Simulation summary

RbAuS2O8 in P-1 by r2SCAN+D4 -> mean electronic dielectric constant ε∞ 3.110, isotropically averaged refractive index n(λ → ∞) 1.764
LaAuSe2 in C2/m, -2% biaxial strain in the (001) plane by DFT-PBEsol (remark: doubtful) -> mean electronic dielectric constant ε∞ 9.354, isotropically averaged refractive index n(λ → ∞) 3.058
K2TeSOF4 in Cm by r2SCAN+D4 -> mean electronic dielectric constant ε∞ 2.331, isotropically averaged refractive index n(λ → ∞) 1.527
Ag2HgBr2I2 in P1, +1.5% biaxial strain parallel to (010) by DFT-PBEsol (remark: doubtful) -> mean electronic dielectric constant ε∞ 5.423, isotropically averaged refractive index n(λ → ∞) 2.329